Computed values

According to r²SCAN+rVV10 and r²SCAN, SrCaMgSbP in Cmc21 has a Fröhlich polaron constant α of conduction electrons of 0.835, a binding energy of the electron polaron of 24 meV, an electron polaron mass of 0.41 m_0, a Fröhlich coupling constant α for holes of 1.09, a polaron binding energy Ep (holes) of 31 meV and a polaronic hole mass of 0.70 m_0.
At the r²SCAN with spin–orbit coupling level, conduction-band electrons in ordered Mg0.5Zn0.5S in Cm shows a thermopower S with 1e+18 carriers/cm³ at 300 K of -313 μV/K, a thermopower S with 1e+19 carriers/cm³ at 300 K of -135 μV/K and a thermopower S with 1e+20 carriers/cm³ at 300 K of -36 μV/K.
According to r²SCAN, Zn4B6O12Te in I-43m (remark: signs depend on the cell's orientation) has an e14 component of the piezoelectric stress tensor of -0.04 C/m².
According to r²SCAN, Zr5Ge3 in P63/mcm (at 300 K) (remark: metallic, and in good metals electrons carry most of the heat; the lattice part leaves out scattering by electrons, so may be too high) has an electronic heat conductivity λe at 300 K by the Wiedemann–Franz–Lorenz law of 17 W/m-K, a lattice thermal conductivity of 12 W/m-K, a kL (no isotope scattering) of 13 W/m-K, a lattice thermal conductivity κL for 100 nm grains of 7.5 W/m-K, a thermal diffusivity α (lattice only) of 6.1 mm²/s, a volumetric heat capacity at constant volume of 1.96 MJ/(m³ K) and an anharmonic phonon line width in % of frequency (heat-capacity-weighted average) of 0.30.
According to r²SCAN+U+rVV10, V(BF4)2 in C2/m has a convex hull distance ΔE_hull of 37 meV per atom and a mass per unit volume of 2.96 g/cc.
According to r²SCAN, Tl2Pt2O7 in Fd-3m has a one-dimensional rms displacement of Tl atoms at 0 K of 0.030 Å, a one-dimensional rms displacement of Pt atoms at 0 K of 0.023 Å and a one-dimensional rms displacement of O atoms at 0 K of 0.051 Å.
According to r²SCAN+rVV10, Al2TeSe4 in I4/m (at 300 K) has a 50% thermal conductivity accumulation frequency at 100 nm grain size of 57 cm⁻¹ and a 90% thermal conductivity accumulation frequency at 100 nm grain size of 157 cm⁻¹.
At the HSE06 with spin–orbit coupling level, BaGa2Te4 in Cccm shows a thermopower of the undoped material at 600 K assuming DOS-proportional scattering of -780 μV/K and a thermopower of the undoped material at 900 K assuming DOS-proportional scattering of -546 μV/K.
At the r²SCAN level, Sc6Te2S in C2/m shows a theoretical energy gap of 0.00 eV.
At the r²SCAN level, Ba2PN3 in P-1 shows a one-dimensional rms displacement of Ba atoms at 0 K of 0.039 Å, a one-dimensional rms displacement of P atoms at 0 K of 0.042 Å and a one-dimensional rms displacement of N atoms at 0 K of 0.062 Å.
At the r²SCAN level, CaS3O10 in P21/c shows a Fröhlich polaron constant α of conduction electrons of 3.81, a binding energy of the electron polaron of 236 meV, an electron polaron mass of 2.3 m_0, a Fröhlich coupling constant α for holes of 13.3 and an average energy of the polar longitudinal-optic modes of 59 meV.
According to r²SCAN, Zn2GeSiP4 in I-4 (at 600 K) has a κL ∥ a (within one 100 nm grain) of 5.1 W/m-K, a lattice thermal conductivity along the b axis within a single 100 nm grain of 5.1 W/m-K and a lattice thermal conductivity along the c axis within a single 100 nm grain of 4.7 W/m-K.